DFT results

NbSi₂ (niobium disilicide) (P6₂22, #180) (at stoichiometry) was studied in PBEsol + transition-state theory with r²SCAN vibrations (remark: the same calculation in r2SCAN missed its lab check on diffusion in compounds; a lower path may exist), where its Ea of Nb net-transport diffusivity (not tracer) at 300 °C, ∥ c equals 6.05 eV, its log10 D_Nb (cm²/s) at 100 °C, ∥ c, net transport, not tracer equals -81.5, its log10 D_Nb (cm²/s) at 300 °C, ∥ c, net transport, not tracer equals -53.0 and its log10 D_Nb (cm²/s) at 400 °C, ∥ c, net transport, not tracer equals -45.1.